DFT results

HSE06 on r2SCAN+rVV10 geometries gives a vacuum-separated HfO2 (101) slab containing 8 cation planes and constructed from the non-centrosymmetric orthorhombic structure (space group Pca2_1) (unpassivated film, in-plane lattice biaxially strained by +3%, c is the polar axis) (remark: not checked against measurements; it may have no barrier to the lower form; only metastable; the k-mesh can miss a band edge) an IP of the P+ surface of 5.65 eV, an IP on the negative side of the polarization of 7.19 eV, an electron affinity E_vac − EC on the side with positive bound polarization charge of 1.59 eV, an electron affinity χ of the negatively poled surface of 3.14 eV and a calculated energy gap (counting any surface states) of 4.05 eV. one-shot HSE06 on r2SCAN+rVV10 orbitals and geometries predicts that an M-phase (P21/c) Hf0.5Zr0.5O2 (100) film with 6 layers of metal ions and vacuum on both sides (Hf/Zr/Hf/Zr plane sequence, 1 O replaced per side per 27 Å² cell, with 2 F for every O removed) (remark: not checked against measurements; the k-mesh can miss a band edge) has an ionisation potential referenced to the higher of the two faces' vacuum levels of 9.84 eV, an E_vac − E_VBM at the surface with the lower E_vac of 9.73 eV, a depth of the conduction band minimum below the higher of the two surface vacuum levels of 4.26 eV, a lower-vacuum-level-side electron affinity of 4.15 eV and a calculated energy gap (counting any surface states) of 5.57 eV. one-shot HSE06 on r2SCAN+rVV10 orbitals and geometries predicts that an M-phase (P21/c) ZrO2 (101) film with 12 layers of metal ions and vacuum on both sides (pristine surface) (remark: this method missed its lab check; the k-mesh can miss a band edge) has a bulk-referenced ionization potential (average of the two surfaces) of 6.89 eV. r2SCAN+rVV10 predicts that a free-standing brookite TiO2(100) slab with 6 cation layers (1 adsorbed NH3 per face per 28 Å² surface unit cell, indices based on a 9.2 × 5.4 × 5.1 Å unit cell) (remark: not checked against measurements; sensitive to the arrangement of H; the k-mesh can miss a band edge) has an ionisation potential averaged over the two faces of 6.19 eV, an electron affinity averaged over both surfaces of 3.48 eV and a calculated energy gap (counting any surface states) of 2.71 eV. one-shot HSE06 on r2SCAN+rVV10 orbitals and geometries gives a vacuum-separated HfO2 (100) slab containing 6 cation planes and constructed from the non-centrosymmetric orthorhombic structure (space group Pca2_1) (polar axis c, 1×2 cell, bare, doped with 2 Al for Hf and 1 O vacancy per 51 Å² cell, dopants in the middle layers) (remark: not checked against measurements; the doped film is only metastable; the k-mesh can miss a band edge) an ionisation potential referenced to the higher of the two faces' vacuum levels of 8.45 eV, an E_vac − E_VBM at the surface with the lower E_vac of 8.11 eV, a depth of the conduction band minimum below the higher of the two surface vacuum levels of 3.11 eV, a lower-vacuum-level-side electron affinity of 2.78 eV and a calculated energy gap (counting any surface states) of 5.34 eV. one-shot HSE06 on r2SCAN+rVV10 orbitals and geometries gives a free-standing (110) film of 4 cation layers cut from rutile (P42/mnm) GeO2 (2×1 cell, with 4 H2O taken up on each face per 36 Å² cell) (remark: this method missed its lab check; some molecules are loosely bound and turn easily; sensitive to the arrangement of H; the k-mesh can miss a band edge) a bulk-referenced ionization potential (average of the two surfaces) of 7.23 eV. r2SCAN+rVV10 predicts that a free-standing (0001) film of 6 cation layers cut from α (corundum, R-3c) Ga2O3 (indexed on a 5.0 × 5.0 × 13.4 Å cell, bare) (remark: the same calculation in HSE06 missed its lab check; the k-mesh can miss a band edge) has a bulk-referenced ionization potential (average of the two surfaces) of 7.24 eV.